Simulation summary

DFT-r2SCAN predicts that niobium silicide (Nb<sub>3</sub>Si<sub>2</sub>) (P4/mbm) has a phonon-limited resistivity at 300 K of 46.8 μΩ cm.

DFT-PBEsol gives intermetallic NbMo<sub>2</sub> (P4/mmm) a phonon-limited resistivity at 300 K of 4.6 μΩ cm.